| compound | system | functional | remark | result |
|---|---|---|---|---|
| amorphous In-Ga-Zn-O (In:Ga:Zn = 3:1:2) | In atom (bonded to 5 O; 2.85 Å from the defect) at interstitial H (charge +1; as a hydroxyl; nearest metals Zn at 2.3 Å, Zn at 2.4 Å, In at 2.6 Å, In at 2.6 Å and In at 2.8 Å) | LAK on r2SCAN geometries | such values missed their lab check, which had only other elements; a learned potential made the glass | ¹¹⁵In quadrupolar coupling constant C_Q 205 MHz |
| bare Mo(110) | one impact of a neutral 25 eV H atom, incident along the normal, aimed at a point 0.1 Å from the highest Mo atom, on a line that passes 0.10 Å from Mo at the top and 1.47 Å from Mo 2.1 Å below the top, slab at 0 K, depths below the host's highest atom, negative above it | r2SCAN molecular dynamics | one trajectory, not a mean; leaves out the loss to the electrons, which may be larger | depth of the projectile at t = 0.1 fs -2.81 Å; depth of the projectile at t = 1 fs -2.18 Å; depth of the projectile at t = 1.9 fs -1.55 Å; depth of the projectile at t = 2.8 fs -0.93 Å; depth of the projectile at t = 3.4 fs -0.77 Å; depth of the projectile at t = 4.3 fs -1.18 Å |
| SiHCl2(ads) → SiHCl(ads) + Cl(ads) on tetragonal MoSi2(110) (Mo/Si termination) | - | r2SCAN+rVV10//rev-vdW-DF2 | not checked against measurements | reaction energy E_rxn, non-interacting separate adsorbates -0.46 eV |
| amorphous In-Ga-Zn oxide (In:Ga:Zn = 2:2:1) | In atom (with a share of the trapped electrons; neighbours O at 2.18, 2.23, 2.27, 2.29 and 2.42 Å; nearest metal Ga at 2.64 Å; 2.75 Å from the defect) at interstitial H (charge -1; as a hydroxyl; nearest metals Zn at 2.3 Å, Ga at 2.4 Å, Ga at 2.4 Å, In at 2.8 Å and In at 2.9 Å) | HSE06 on r2SCAN geometries | such values missed their lab check, which had only other elements; a learned potential made the glass; it may ionize in a larger cell; metals trap two of the electrons, and in HSE06 such forms are almost never as stable as charge +1 | ¹¹⁵In quadrupolar coupling constant C_Q -300 MHz; asymmetry parameter η of the electric field gradient tensor 0.28 |